Simulation summary

formula; method; shift in formation energy E_f on going from DFT to RPA [eV per atom]
B2 ScCu; derived from VASP (r2SCAN) and from the RPA on formation and cohesion (on r2SCAN's orbitals); 0.00